Within DFT-PBEsol, Cd₂SeTe₃Zn₂ [C2, no. 5] is found to have a V/N of 29.3 Å³/atom. AgLi₂PS₂Se₂ [Fmm2, no. 42] was studied in EV93 (remark: doubtful), where its effective mass of electrons equals 0.62 m0.